Computed values

crystal & symmetry & system & method & remark & result \\
\hline
($\bar{1}$11) surface of monoclinic ZrO$_2$, bare at first, after ligand exchange of 1.5 O per nm² at a ratio of 2 Cl per O & - & surface unit cell of 1.33 nm² & HSE06//r2SCAN+rVV10 & - & shift of the vacuum level from the unmodified surface, relative to the potential deep in the slab 0.68 eV \\
ZrB$_2$ (zirconium diboride) & P6/mmm & dissolved Cu, rich limits from the elemental reference phases or the onset of spontaneous vacancy formation, neglecting secondary compound phases & RPBE on r2SCAN geometries & not checked against measurements; may not be converged with the cell's size; this route is in doubt & Q$_{int}$ (equilibrium, Zr-rich, from the most stable site) 8.06 eV; Q$_{int}$ (equilibrium, B-rich, from the most stable site) 7.36 eV \\